Calculated properties

At the DFT-PBE level, Ba1 Ge1 Ni2 Sn1 in I4mm (+2% [110] uniaxial strain) shows a mean density of states in a window of roughly ±0.2 eV centred on EF of 0.667 states/eV per atom, a strain-induced change in total energy of 0.718 meV per atom and a uniaxial stress (tension positive) of 0.571 GPa.

According to DFT-PBEsol, Al1 N2 Nb1 in P-3m1 (+2.4% biaxial strain in (0001), no Poisson relaxation) has a mean density of states in a window of roughly ±0.2 eV centred on EF of 0.291 states/eV per atom and an average Fermi velocity of 4.296 10⁵ m/s.

According to DFT-r2SCAN, Ni2 Pd1 Pt1 in R3m has a mean density of states in a window of roughly ±0.2 eV centred on EF of 0.902 states/eV per atom, an average Fermi velocity of 3.840 10⁵ m/s, a spin polarisation near the Fermi level of -57.52 % and a highest spin moment of any atom of 0.915 μ_B.

At the DFT-r2SCAN level, Cu3Te2 in P4mm shows a mean density of states in a window of roughly ±0.2 eV centred on EF of 0.398 states/eV per atom.